DFT results

## dissociation of aqueous [HfF₃(OH)(H₂O)₂] into H⁺ and [HfF₃(OH)₂(H₂O)]⁻
DLPNO-CCSD(T)/CBS//B3LYP-D4 plus ωB97M-V/SMD solvation with no outer waters and a literature proton hydration energy results
remark: the same calculation in ωB97M-V/SMD missed its lab check; the method's mean absolute error on like measurements is 4.4 log units
acidity constant pK_a at 25 °C: 6.3